Crystal, Space group, Functional, Result
SrLuGe4N7, P63mc, HSE06 hybrid DFT, computed band-gap energy 3.0 eV
Sn3Se2S2, C2/m, r²SCAN+rVV10, formation energy relative to the convex hull 70 meV atom⁻¹; crystal binding energy relative to isolated atoms 3.56 eV/atom; density ρ 5.34 g/cm³; spin-orbit-corrected formation energy per atom -0.419 eV/atom